DFT results

Compound	System	Functional	Remark	Result
an O vacancy near the interface of amorphous La2O3 on amorphous HfO2	0.5 Å into the amorphous HfO2 from interface 1	hybrid DFT (HSE06)	one site in one model; a lower structure may be missing; this method missed its lab check	+2/+1 trap level above the valence band edge of amorphous La2O3 3.57 eV
an O vacancy with added H near the interface of amorphous La2O3 on amorphous SiO2	2.4 Å into the amorphous La2O3 from interface 1	HISS	one site in one model; the passivant doesn't stay bonded at the defect; an unsure charge correction; its depth differs with its charge; the same calculation in HSE06 missed its lab check	+3/+1 trap level above the valence band edge of amorphous La2O3 3.33 eV